Crystal & Symmetry & Case & Method & Average DOS within approximately ±0.4 eV of the Fermi level [states/eV per atom] \\
\hline
La2Pd6Ga & C2/m, monoclinic & - & DFT-PBEsol & 0.383 \\
Ba2Cu4Zn5 & C2/m, monoclinic & - & DFT (LDA) & 0.455 \\
HfTi2NbN4 & Cmmm, orthorhombic & S_{N} (next to 2 Hf, 2 Nb and 2 Ti), 1 in 16 & hybrid DFT (HSE06) & 0.252 \\
La2Ir3ZnGe4 & C222, orthorhombic & V_{La}^{0}, 30-atom cell & vdW-DF-C09 & 0.534 \\